Simulation summary

When ZnO (space group P63mc) (wurtzite structure, in shear on (11-20) along [0001], other stresses relaxed) is calculated with r²SCAN (remark: this method missed its lab check; in r2SCAN an instability sets in before the peak), the ideal shear strength (first maximum of the true stress) is 10.2 GPa and the theoretical strength as a fraction of the shear modulus (τth/μ) is 0.260.
We ran rev-vdW-DF2 on r²SCAN+rVV10 geometries on one gallium atom on an unsupported hexagonal BN monolayer with a 21.8° tilt boundary of five- and seven-membered rings, with B-B bonds (remark: not checked against measurements) and found that its energy barrier for penetration through the sheet from above, measured from the landing site is 4.77 eV and its through-layer migration barrier for an atom landing on the lower face, relative to its landing site is 4.51 eV.
When the band of the scissor of BH2 bonded to two Si (one mode per cell) at the reacting site after the step B2H6(g) → BH3* + BH3(g) (at the two atoms of one dimer (bare Si and bare Si)) on Si (001) (2×1 phase, H-capped elsewhere) (simulation cell of 2.4 nm²) is calculated with r²SCAN+rVV10 (remark: the product may have lower forms), the harmonic normal-mode frequency is 1059 cm-1 and the ν̃_harm with H replaced by ²H is 791 cm-1.
We ran PBE0-D3(BJ) on r²SCAN+rVV10 geometries on the reaction Si-O + HBr → Si-Br + H-O of one molecule with one Si-O bond in Si2N2O in the amorphous state (for one representative 1.63 Å Si–O bond, attacked Si coordinated by 2 O and 2 N, leaving O by 2 Si, Si–O–Si angle 135°) (remark: a learned potential made the glass) and found that its calculated Γ-point band gap of the cell before the molecule is introduced is 5.38 eV, its calculated Γ-point band gap of the supercell in the pre-reaction complex is 5.12 eV and its calculated Γ-point band gap of the product supercell is 5.40 eV.
When the reaction Co(HCOO)* + Cl* → Co vacancy + CoCl(HCOO)(g) at a top Co atom (originally bonded to 5 Cl) on CoCl2(10-14) slab (cell area 1.49 nm²) is calculated with HSE06-D3(BJ)//r²SCAN+rVV10 (remark: not checked against measurements), the E_des of the etch product is 2.96 eV.
When the etch step (*O)3SiCl + H2O(g) → (*O)3Si(OH) + HCl(g) (H2O replacing Cl) on α-cristobalite SiO2(101) with 4.9 Cl per nm² (1.63 nm² cell) is calculated with rev-vdW-DF2//r²SCAN+rVV10 (remark: r2SCAN+rVV10 missed its lab check on barriers; a higher saddle may lie on the way), the ΔE‡ relative to the adsorbed state is 0.80 eV, the ΔETS (relative to the separated reactants) is 0.60 eV, the activation energy of the reverse reaction, measured from the adsorbed products is 1.00 eV and the effective activation energy Ea,eff (largest uphill climb from any state to a later one, desorption included) is 0.80 eV.
We ran RPBE//rev-vdW-DF2 on CH3CH2CH2C(a) → CH3CH2CHC(a) + H(a) on the W(110) facet and found that its activation energy from the adsorbed reactant is 0.53 eV.
When the polar Pca2₁ phase of Hf0.5Zr0.5O2 with 3.12 cat.% In and 3.12 cat.% Ta (fully relaxed, single Hf15Zr15InTaO64 SQS) is calculated with r²SCAN+rVV10, the volume per cation site is 33.47 Å^3 and the mean polar shift of the anions from ideal fluorite positions is 0.287 Å.
When the SiCl3N(CH3)2 adsorbate on the Co/Si-terminated CoSi2(110) facet is calculated with rev-vdW-DF2 (remark: this method missed its lab check on binding energies), the G_ads (harmonic), 10 Pa, 200 °C is 0.63 eV, the G_ads (harmonic), 10 Pa, 300 °C is 0.90 eV and the G_ads (harmonic), 10 Pa, 400 °C is 1.16 eV.
We ran PW6B95-D3(BJ)//ωB97X-D3(BJ) on the gas-phase reaction Al(CH3CH(CH3)O)(CH3)2 + cyclo[NHSiH2NHSiH2] → Al(NHSiH2NHSiH2OCH(CH3)2)(CH3)2 (second reactant: a molecular model of a silazane ring of two Si; surface modeled: silicon nitride) (remark: not checked against measurements; the new group bends back onto the metal, which a surface may not allow; a structure keeps a stray imaginary mode; the bond is only partly broken in the product) and found that its ΔH of reaction at 298 K is -167.4 kJ/mol.
We ran HSE on diffusion of Al-site Mg via Al vacancies in θ-Al2O3 (space group C2/m) (path: the lowest for long-range travel along one line, charge -4) (remark: the pair may not be bound; not checked against measurements) and found that its migration energy is 2.72 eV.
We ran GGA-PBEsol on randomly placed Ge atoms on Si sites in NiSi (space group Pnma) (6.2 defects per 100 lattice sites, i.e. 12% of the Si sublattice) and found that its DOS at EF is 0.27 states/(eV atom).
When a single gold adatom on Au(111) under a 1.5% biaxial tensile strain is calculated with r²SCAN+rVV10 (remark: this method missed its lab check on metal adatoms), the ΔE_ads from the free atom (negative = exothermic) is -3.108 eV.
We ran LAK on r²SCAN geometries on a Ga atom (bonded to 5 O; to 4 O without the defect; 2.51 Å from the defect) at interstitial H (charge -1; as a hydroxyl; nearest metals Zn at 2.5 Å, Ga at 2.5 Å, In at 2.7 Å, In at 2.8 Å and Ga at 3.0 Å) in amorphous In-Ga-Zn oxide (In:Ga:Zn = 3:2:1) (remark: such values missed their lab check; a learned potential made the glass; metals trap two of the electrons, and in HSE06 such forms are almost never as stable as charge +1) and found that its NQCC C_Q for Ga-71 is -17.5 MHz.
When a F substitutional on O in monoclinic ZrO2 (charge 0, spin 1/2, on the O site with 3 Zr at a mean 2.09 Å, about C1 symmetry, nucleus: O with 4 Zr at 2.14 to 2.29 Å, 2.14 Å from the atom with the most spin) is calculated with PBEsol on HSE06 geometries, the ¹⁷O A_iso is 1.50 MHz, the anisotropic ¹⁷O hyperfine coupling constant b (A∥ = a + 2b) is -5.25 MHz, the nuclear quadrupole coupling constant of ¹⁷O is 0.34 MHz and the Voronoi atomic spin population ρ is 0.064 electrons.
When the gas-phase dissociative ionization e⁻ + CHBr3 → CHBr2⁺ + Br + 2 e⁻ is calculated with ωB97M-V//ωB97X-D3(BJ), the 0 K thermochemical threshold energy is 10.54 eV.
We ran r²SCAN on an O atom (bonded to 1 Ga and 3 Zn; 3.32 Å from the defect) at an O vacancy (charge +2; the missing O was bonded to 1 In, 1 Ga and 2 Zn; nearest metals In at 2.4 Å, Zn at 2.5 Å, Zn at 2.8 Å, Ga at 3.0 Å and Ga at 3.3 Å) in amorphous oxide with a metal composition of In:Ga:Zn = 1:3:2 (remark: not checked against measurements; a learned potential made the glass; without the cell's charged background, about 0.2 eV higher per unit of positive charge; with the core hole its sign may differ) and found that its initial-state O 1s core-level binding energy shift relative to the O average in the defect-free film is 0.23 eV and its initial-state O 1s core-level binding energy shift relative to the same atom in the defect-free structure is 0.04 eV.
We ran LAK on r²SCAN geometries on a Ga atom (bonded to 5 O; 3.68 Å from the defect) at an O vacancy (charge 0; the missing O was bonded to 1 Ga and 3 Zn; nearest metals Ga at 1.5 Å, Zn at 1.5 Å, Zn at 2.6 Å, Zn at 2.7 Å and Ga at 3.6 Å) in amorphous InGaZnO4 (remark: such values missed their lab check; a learned potential made the glass) and found that its NQCC C_Q for Ga-71 is 6.7 MHz.
We ran HSE on a La substitutional on Zn in inverse spinel Zn2SnO4 (space group P4_122) (Wyckoff position 4c, 4-fold coordinated by O, mean distance 1.99 Å, elemental reservoirs) (remark: a hybrid suits this metal reservoir poorly; not checked against measurements) and found that its E_form (EF at midgap) is -4.84 eV, its ground-state defect charge for EF − EV = Eg/2 is 1 e and its defect formation energy at the valence band maximum (q = +1) is -6.51 eV.
We ran HISS on a Te substitutional on O in monoclinic HfO2 (at the O site with 4 Hf neighbors (average distance 2.20 Å), spin moment 0 μB in the +4 charge state and 1 μB in the +3 charge state) (remark: it has rearranged away from the named sites; one charge is never the lowest (negative U); an unsure charge correction) and found that its mass-weighted structural difference ΔQ = (Σ mi ΔR_i²)^½ between charge states +4 and +3 is 3.88 amu^½ Å and its largest shift in atomic position between the relaxed +4 and +3 charge states is 0.26 Å.
We ran r²SCAN+rVV10//rev-vdW-DF2 on the reaction MoO2F2(g) + SiH(CH3)3(g) → Mo(s) + SiF2(g) + 2 CO(g) + 7/2 H2(g) + CH3(g) (remark: this method missed its lab check, putting depositions too far uphill) and found that its ΔE_rxn (electronic) is 7.13 eV, its thermodynamic driving force as ΔG of reaction at 200 °C, each gas at 1 bar is 2.84 eV, its thermodynamic driving force as ΔG of reaction at 300 °C, each gas at 1 bar is 2.11 eV and its thermodynamic driving force as ΔG of reaction at 400 °C, each gas at 1 bar is 1.38 eV.
When atomic H adsorbed on Co(0001), with a full layer of H in fcc hollows (adsorbate density 1.19 nm^-2) is calculated with vdW-DF2, the shortest bond from adsorbate H to surface Co is 1.75 Å.
When a pair of neutral S and W atoms in vacuum (energies in the center-of-mass system, classical scattering by the repulsive branch of the lowest state identified) is calculated with scalar-relativistic r²SCAN (remark: not checked against measurements), the diffusion cross section at 100 eV is 4.03 Å², the diffusion cross section at 300 eV is 2.51 Å², the diffusion cross section at 1000 eV is 1.33 Å² and the diffusion cross section at 3000 eV is 0.683 Å².
When gaseous SrI2 (name: strontium diiodide) is calculated with B2GP-PLYP-D3(BJ)//ωB97X-D3(BJ) (remark: not checked against measurements), the vertical IP is 8.82 eV, the adiabatic ionization energy (AIE) including structural rearrangement of the cation is 8.12 eV and the adiabatic electron affinity EA_ad is 1.28 eV.
When an O atom (neighbours Ga at 1.84 Å (which has 4 O), Zn at 1.91 Å (4 O), Zn at 1.94 Å (4 O)) in amorphous oxide with a metal composition of In:Ga:Zn = 1:1:4 (defect-free quenched configuration #4, spectral broadening 1 eV, measured ZnO peak used as the energy calibration standard) is calculated with r²SCAN with a full core hole (remark: not checked against measurements; a learned potential made the glass), the absolute height of the 1st of 2 peaks in the oxygen K-edge absorption spectrum is 0.89 Mb and the X-ray absorption cross-section σ at the 2nd of 2 O K-edge peaks is 1.24 Mb.
When a free-standing (101) film of 6 cation layers cut from tetragonal (P42/nmc) Hf0.5Zr0.5O2 (indexed on a 3.6 × 3.6 × 5.2 Å cell, Hf and Zr in alternate planes, bare, doped with 1 Ti for Hf per 45 Å² cell, dopants in the middle layers) is calculated with r²SCAN+rVV10 (remark: not checked against measurements), the average ECN of Ti is 4.1, the average bond length around titanium is 1.890 Å, the average atoms-in-molecules (AIM) charge on titanium is 2.31 e and the average bond vector change in regions remote from the dopants is 0.08 Å.
When the gas-phase dissociation VOF2 → VOF + F is calculated with B2GP-PLYP-D3(BJ)//ωB97X-D3(BJ) (remark: not checked against measurements), the bond dissociation energy (BDE) at 0 K is 5.73 eV.
When one CO2 molecule in H-free amorphous silicon oxycarbide with 9 at.% C (Si42C10O64 model) (lowest-energy interstitial site of one cell, centre 2.9 Å from the nearest pristine host atom, shortest contact with the host C···O 2.90 Å, static configuration) is calculated with r²SCAN+rVV10 (remark: the glass is a bond-switching model; for the intact gas, which may also react with the glass), the 7th highest harmonic frequency from the guest-only partial Hessian is 60 cm-1 and the 8th highest harmonic frequency from the guest-only partial Hessian is 60 cm-1.
We ran HSE06 on r²SCAN geometries on a Ga atom (neighbours O at 1.81, 1.85, 1.86 and 1.87 Å; nearest metal Zn at 2.75 Å; 4.11 Å from the defect) at an O vacancy (charge +1; the missing O was bonded to 1 Ga and 3 Zn; nearest metals Ga at 1.6 Å, Zn at 2.0 Å, Zn at 2.2 Å, Zn at 2.3 Å and Zn at 3.2 Å) in amorphous GaZnO_x (Ga/Zn = 1/2) (remark: a learned potential made the glass; this form is never the stable one in HSE06) and found that its s-orbital spin population in the atom's PAW sphere is 0.002 electrons, its p component of the local spin magnetization in the PAW sphere is 0.003 electrons and its spin-up minus spin-down d occupation in the atom's PAW sphere is 0.001 electrons.
We ran PBEsol ΔSCF on HSE06 geometries on a Si atom (bonded to 4 O at 1.60 to 1.63 Å; 1.1 Å into the amorphous SiO2 from the interface) in a stack of SiO2 on Si0.75Ge0.25(001) strained to Si (remark: atoms' shifts narrowly missed their lab check; one small model of the interface; the alloy is an ordered stand-in; the frozen core made Si's shifts 12% too large in test molecules; includes this model's interface dipole) and found that its silicon 2p binding energy minus its average over the interior of the Si0.75Ge0.25 is 3.34 eV, its initial-state Si 2p CLS (vs. Si0.75Ge0.25 interior average) is 1.46 eV and its screening contribution to the Si 2p binding energy shift relative to the average in the Si0.75Ge0.25 interior is 1.88 eV.
We ran LAK on r²SCAN geometries on the P42/mnm phase of SnO2 in which fluorine substitutes for 1.56% of the oxygen atoms (8.6×10²⁰ dopants per cm³) (periodic neutral impurities, r2SCAN lattice of the undoped host, spin-orbit coupling neglected) (remark: the same calculation in HSE06 missed its lab check) and found that its Fermi level with the valence band maximum set to zero is 3.198 eV, its optical band gap widening is 1.171 eV, its electron Drude effective mass is 0.383 m₀ and its ħω_p is 1.76 eV.
We ran r²SCAN on the CsCl-type NiAl(110) / 6.9 B atoms per nm² / CsCl-type NiAl(110) junction (listed from the bottom up, close-packed rows parallel) (remark: this method missed its lab check; an idealized interface; the parted faces rebuild; a lower structure may exist) and found that its lowest work of separation over all cuts is 3.31 J/m^2.